Simulation summary

At the revTPSS level, Al-site Sn (Sn_Al) (site 1 of 3) in Al2O3 (alumina) in R-3 (1 out of 16) shows a total magnetization of the cell of 0.926 μB and a maximum local spin moment of 0.311 μB. According to SCAN, Sn substituting for In (site 1 of 2) in In2AlGaS6 in R3 (1 in 6) (remark: doubtful: the moment doesn't fit the electron count, so bands are partly filled on this k-mesh) has a total magnetization of the cell of 0.875 μB and a maximum local spin moment of 0.210 μB. At the GGA-PBE level, Se substituting for Cl in rock-salt NaCl in Fm-3m (1 in 16) shows a total magnetization of the cell of 0.996 μB and a maximum local spin moment of 0.477 μB. According to LDA+U, Mo-site vanadium (site 2 of 2) in Mo2 S1 Se7 W2 in Cm (with 25% vanadium) (remark: doubtful: the moment doesn't fit the electron count, so bands are partly filled on this k-mesh) has a total magnetization of the cell of 0.811 μB and a maximum local spin moment of 0.853 μB. According to GGA-PBEsol, a neutral Sc vacancy (site 3 of 4) in Sc4In3N7 in Cm (42-atom cell) has a total magnetization of the cell of 1.01 μB and a maximum local spin moment of 0.181 μB. According to GGA-PBE, a neutral Al vacancy (site 1 of 2) in GaAlAs2 in P3m1 (under +2.4% of biaxial strain in the (0001) plane, 32-atom cell) (remark: doubtful: the moment doesn't fit the electron count, so bands are partly filled on this k-mesh) has a total magnetization of the cell of 1.111 μB and a maximum local spin moment of 0.149 μB. According to DFT-LDA, neutral Mo on the Te site (Mo_Te) in Mo1 Se1 Te1 in P-6m2 (simulation box of 24 atoms) (remark: doubtful) has a total magnetization of the cell of 0.186 μB and a maximum local spin moment of 0.078 μB. At the r2SCAN meta-GGA level, Mg-site Cu (Cu_Mg) in cubic perovskite potassium magnesium fluoride (1 out of 8) shows a total magnetization of the cell of 1 μB and a maximum local spin moment of 0.797 μB. At the HSE06 hybrid DFT level, a neutral Zn-on-La antisite in ZnLa2TiO6 in R-3 (30-atom cell) (remark: doubtful) shows a total magnetization of the cell of 1 μB. At the GGA-PBE level, a neutral H interstitial in AlBN2 in P3m1 (under -1% of biaxial strain in the (0001) plane, 36-atom cell) shows a total magnetization of the cell of 1 μB and a maximum local spin moment of 0.281 μB. According to GGA-PBE, Cd-site Cu (Cu_Cd) (site 1 of 2) in Cd2 Mg1 O4 Zn1 in P3m1 (1 out of 8) (remark: doubtful: the moment doesn't fit the electron count, so bands are partly filled on this k-mesh) has a total magnetization of the cell of 1.11 μB and a maximum local spin moment of 0.616 μB. At the DFT-LDA level, Ti-site Nb (Nb_Ti) (site 2 of 2) in ordered Hf0.25Ti0.75O2 in Immm (with 16.7% niobium) (remark: doubtful) shows a total magnetization of the cell of 0.283 μB and a maximum local spin moment of 0.069 μB. At the r²SCAN+D3(BJ) level, S-site As (As_S) (next to 2 Pt and 1 Sn) in Pt1 S4 Sn1 in C2/m (1 out of 24) shows a total magnetization of the cell of 0.999 μB and a maximum local spin moment of 0.228 μB. According to r2SCAN meta-GGA, a neutral Si vacancy (V_Si) in ordered Si0.5Ge0.5O2 in Pnc2 (simulation box of 24 atoms) has a total magnetization of the cell of 4 μB and a maximum local spin moment of 0.613 μB. At the PBE+D3(BJ) level, a neutral In vacancy (V_In) in As1 Ga1 In1 P1 in R3m (simulation box of 28 atoms) (remark: doubtful) shows a total magnetization of the cell of 0.471 μB and a maximum local spin moment of 0.140 μB. According to HSE06 hybrid DFT, In-site Pb (Pb_In) (next to 1 As and 3 P) in As2 In6 P3 Sb1 in P31m (with 16.7% lead) (remark: doubtful) has a total magnetization of the cell of 0.250 μB and a maximum local spin moment of 0.024 μB. According to r2SCAN meta-GGA, a neutral As interstitial (As_i) in chalcopyrite MgSnAs2 (simulation box of 32 atoms) (remark: doubtful) has a total magnetization of the cell of 0.500 μB and a maximum local spin moment of 0.082 μB. According to GGA-PBE, a neutral Ga vacancy (site 4 of 4) in InGa4N5 in R3m (30-atom cell) has a total magnetization of the cell of 2.998 μB and a maximum local spin moment of 0.475 μB. According to GGA-PBEsol, neutral Ag on the S site (Ag_S) in Ag2 Al1 Ga1 S4 in I-4 (simulation box of 32 atoms) has a total magnetization of the cell of 0.980 μB and a maximum local spin moment of 0.084 μB. At the GGA-PBE level, O-site N (N_O) in cubic tungsten trioxide (1 out of 24) shows a total magnetization of the cell of 1 μB and a maximum local spin moment of 0.434 μB. At the DFT-LDA level, Fe substituting for Ga in chalcopyrite InGaP2 in I-42d (1 in 8) (remark: doubtful: the moment doesn't fit the electron count, so bands are partly filled on this k-mesh) shows a total magnetization of the cell of 3.591 μB and a maximum local spin moment of 2.699 μB. According to DFT-LDA, a neutral Mo vacancy (V_Mo) in Mo1 S4 Sn1 in P-6m2 (24-atom supercell at +2.4% (0001) epitaxial strain) has a total magnetization of the cell of 0.000 μB and a maximum local spin moment of 0.000 μB. At the r2SCAN meta-GGA level, Ga-site Ta (Ta_Ga) in GaN (gallium nitride) (biaxial ε∥ = +0.75% on (0001), doping level 1/18) (remark: doubtful: the moment doesn't fit the electron count, so bands are partly filled on this k-mesh) shows a total magnetization of the cell of 1.482 μB and a maximum local spin moment of 0.474 μB. According to GGA-PBEsol, a neutral Na vacancy (V_Na) in O3-NaRhO2 (28-atom supercell at -3% (0001) epitaxial strain) has a total magnetization of the cell of 0.996 μB and a maximum local spin moment of 0.105 μB.